DFT results

free-standing ZrO₂ slab (parent phase: polar orthorhombic Pca21, orientation: (011), cation layers: 8), polar axis c, with 1 H2O taken up on each face per 38 Å² cell; r2SCAN+rVV10 (remark: not checked against measurements; it may have no barrier to the lower form; only metastable); average bond length d_avg in cation layer 1 counted from the face on the positive side of the polarization 2.100 angstrom; average bond length d_avg in cation layer 2 counted from the face on the positive side of the polarization 2.157 angstrom; average bond length d_avg in cation layer 3 counted from the face on the positive side of the polarization 2.125 angstrom; average bond length d_avg in cation layer 4 counted from the face on the positive side of the polarization 2.133 angstrom; average bond length d_avg in cation layer 5 counted from the face on the positive side of the polarization 2.127 angstrom; average bond length d_avg in cation layer 6 counted from the face on the positive side of the polarization 2.135 angstrom
free-standing HfO₂ slab (parent phase: polar orthorhombic Pca21, orientation: (101), cation layers: 8), polar axis c, with 4 H2O taken up on each face and 1 × (H⁺ taken off on the positive face and H⁺ added on the negative face) per 36 Å² cell; r2SCAN+rVV10 (remark: not checked against measurements); average bond length d_avg in cation layer 1 counted from the face on the positive side of the polarization 2.096 angstrom; average bond length d_avg in cation layer 2 counted from the face on the positive side of the polarization 2.155 angstrom; average bond length d_avg in cation layer 3 counted from the face on the positive side of the polarization 2.129 angstrom; average bond length d_avg in cation layer 4 counted from the face on the positive side of the polarization 2.130 angstrom; average bond length d_avg in cation layer 5 counted from the face on the positive side of the polarization 2.131 angstrom; average bond length d_avg in cation layer 6 counted from the face on the positive side of the polarization 2.132 angstrom
free-standing Hf₀.₅Zr₀.₅O₂ slab (parent phase: monoclinic P21/c, orientation: (100), cation layers: 6), Hf and Zr in alternate planes, with 1 HF taken up on each face per 27 Å² cell; r2SCAN+rVV10 (remark: not checked against measurements); average bond length d_avg in cation layer 1 from the surface (mean of both sides of the slab) 2.091 angstrom; average bond length d_avg in cation layer 2 from the surface (mean of both sides of the slab) 2.133 angstrom; average bond length d_avg in cation layer 3 from the surface (mean of both sides of the slab) 2.134 angstrom